Simulation summary

| Compound | Symmetry | Theory | Result |
|---|---|---|---|
| Cr4ZnC2As | P-6m2 | r²SCAN | net magnetic moment 0.00 μB/atom |
| Hf3Se2 | I4/mmm | r2SCAN+rVV10 | states at the Fermi level 0.30 per eV per atom |
| monoclinic V$_2$NiSi$_2$ | C2/m | r²SCAN | formation energy -0.51 eV/atom |
| CaCr2O2(PO4)2 | Fddd | r2SCAN+U | log moment slope with log volume 0.16; hydrostatic bulk modulus 131 GPa |
| triclinic C$_{18}$H$_{32}$O$_{22}$Y$_2$ | P-1 | r2SCAN+rVV10 | shear modulus 10.6 GPa; Young's modulus 28.0 GPa; Poisson ratio 0.32; density 1.83 g/cm³; hydrostatic bulk modulus 21.9 GPa; universal anisotropy index 4.6 |
| orthorhombic La$_3$AsTe$_6$ | Cmc2$_1$ | r2SCAN+rVV10 | nearest neighbours (As–Te) 2.66 Å; nearest neighbours (La–Te) 3.17 Å |
| K3Ga2Sb2 | Immm | r2SCAN+rVV10 | absorption of a small sphere in water (400 to 700 nm) 7.0 μm²/μm³; absorption of a small sphere in water (700 to 1350 nm) 1.6 μm²/μm³ |
| Sr4Au | Pm-3m | r²SCAN | plasma frequency 2.89 eV; rms Fermi velocity 4.60 ×10⁵ m/s; resistivity times mean free path 30.5 ×10⁻¹⁶ Ω m² |